DFT results

Compound & Case & Theory & Remark & Result \\
\hline
H/Si(111) at a coverage of one H on every top-layer Si atom & etch step (*Si)GeH3 + H2O(g) → *SiH + GeH3(OH)(g) (H2O breaking the last Ge-Si back bond), 1.15 nm² cell & RPBE//r2SCAN+rVV10 & not checked against measurements & E$_{ads}$ = E(surface + reactant) − E(surface) − E(reactant) 0.05 eV; reaction energy from separated reactants to separated products 0.18 eV; energy change on forming the adsorbed products from the separated reactants 0.28 eV; energy required to desorb the volatile reaction product -0.10 eV \\
a free-standing (101) film of 4 cation layers cut from anatase (I41/amd) TiO2 & 2×1 cell, with 1 × (O replaced by 2 F) on each face per 39 Å² cell & PBEsol on r2SCAN+rVV10 geometries & not checked against measurements & E$_{surf}$ (mean of both faces, relative to the crystal and free HF and H2O at 0 K) 0.04 J/m^2; ΔE per O → 2 F exchange vs. the bare slab (HF in, H$_2$O out, negative if favorable) -1.304 eV; absolute value of the vacuum-level discontinuity across the film 0.00 eV \\